Simulation summary

crystal & symmetry & system & method & D(E) averaged from about 0.2 eV below to about 0.2 eV above E$_{F}$ [states/eV per atom] \\
\hline
tetragonal ZrNbGa intermetallic & P4/nmm & (100)-oriented surface, 7.6 Å slab & optB88-vdW & 0.965 \\
hexagonal ZrNbAlC (zirconium niobium aluminum carbide) & P$\bar{6}$m2 & (11$\bar{2}$0)-oriented surface, 6.3 Å slab & r²SCAN+rVV10 & 0.588 \\